First-principles data

Formula; Symmetry; System; Theory; Remark; Photoluminescence linewidth at 0 K for recombination of a conduction-band electron with the defect in charge state +2 [eV]
monoclinic HfO₂; P2₁/c, No. 14; defect pair of an oxygen vacancy defect and a niobium-on-hafnium substitution, on the O site with 3 Hf neighbours at a mean 2.08 Å, net spin 1 μB at charge +2 and 0 μB at charge +1; r2SCAN; such values missed their lab check; 0.45